Simulation summary

According to revPBE+D3, C15 TaV2 [Fd-3m] has a spin moment at the Ta site of 0.00 Bohr magnetons and a spin moment at the V site of 0.00 Bohr magnetons.
At the revPBE+D3 level, TaCl3 [C2/m, No. 12] shows a spin moment at the Ta site of 0.00 Bohr magnetons.
At the revPBE level, hexagonal Laves phase TaFe2 shows a spin moment at the Ta site of 0.13 Bohr magnetons and a spin moment at the Fe site of 1.68 Bohr magnetons.